{"formula": "PtAl7", "sg": "C2/m", "xc": "PBEsol", "density of states within about 0.2 eV of the Fermi level [states/eV per atom]": 0.335, "shear modulus (Hill average) [GPa]": 45.38, "Young's modulus (Hill average) [GPa]": 119.7, "Poisson's ratio (Hill average)": 0.319, "longitudinal speed of sound in a polycrystal [km/s]": 5.752, "transverse speed of sound in a polycrystal [km/s]": 2.965}
{"formula": "In3Ni3Rh3ScY2", "sg": "No. 44", "case": "+1% biaxial strain in the (010) plane, other dimensions held", "xc": "PET-OMAD-S (machine-learned potential)", "energy relative to the unstrained cell [meV/atom]": 2.930, "mean in-plane stress, positive in tension [GPa]": 2.745}
{"formula": "intermetallic CrRu2Ga", "sg": "No. 225", "xc": "AM05", "lowest optical phonon at the zone centre (negative if imaginary) [cm⁻¹]": 192.3}
{"formula": "intermetallic Ru4Ni2AlGa5", "sg": "No. 107", "xc": "PBEsol", "longitudinal speed of sound in a polycrystal [km/s]": 5.867, "transverse speed of sound in a polycrystal [km/s]": 3.132, "elastic Debye temperature [K]": 444.4}
{"formula": "copper aluminum sulfide (CuAlS2)", "sg": "No. 194", "xc": "PBE0", "calculated band gap [eV]": 3.16, "lab value": "CuAlS2 (chalcopyrite, I-42d): band gap = 3.49 eV (300 K, direct, electroreflectance)"}
{"formula": "Ta3AlC2", "sg": "P63/mmc", "case": "+0.5% uniaxial strain along [1-100]", "xc": "r²SCAN", "mean transverse strain [%]": -0.119}
{"formula": "strontium aluminum gallium sulfide (SrAl2Ga2S7)", "sg": "No. 2", "xc": "optPBE-vdW", "calculated band gap [eV]": 2.20}
{"formula": "copper mercury indium telluride (CuHg2InTe4)", "sg": "No. 8", "case": "+3.6% biaxial strain in the (010) plane", "xc": "PBEsol", "lowest optical phonon at the zone centre (negative if imaginary) [cm⁻¹]": 23.20}
{"formula": "Pb3ZnMg2Se3Te3", "sg": "No. 8", "case": "on the lattice of Mg2ZnCd3Se3Te3", "xc": "PET-MAD-S 1.6 (machine-learned potential)", "remark": "without LO-TO splitting", "highest zone-center phonon frequency [cm-1]": 186}
{"formula": "Ba2SrSb2", "sg": "P-3m1", "xc": "r²SCAN", "volume [Å³/atom]": 43.1}
{"formula": "GaO", "sg": "Imm2", "xc": "r²SCAN", "static dielectric constant": 7.6}
{"formula": "rubidium zinc gallium bromide (RbZnGaBr6)", "sg": "No. 149", "xc": "PET-OMAD-S (machine-learned potential)", "lowest optical phonon at the zone centre (negative if imaginary) [cm⁻¹]": 45.36}